First-principles data

A-type lanthana, Al dopant on a La site, charge -1, spin 1/2, about Cs symmetry, nucleus: La with 7 O at 2.37 to 2.83 Å, 3.9 Å from the atom with the most spin / HSE06 (remark: hardly checked against measurements for such a metal; the cell is far too small for this state; the orbital term is left out, and may be large; the isotropic part lacks core polarization) / principal ¹³⁹La hyperfine value (smallest in size) -3.72 MHz / principal ¹³⁹La hyperfine value (middle in size) -12.9 MHz / principal ¹³⁹La hyperfine value (largest in size) -14.3 MHz